Simulation summary

| Formula | Space group | Functional | ΔEf [eV per atom] |
|---|---|---|---|
| dirubidium tungstate (Rb2WO4) | C2/m | DFT (LDA) | -2.41 |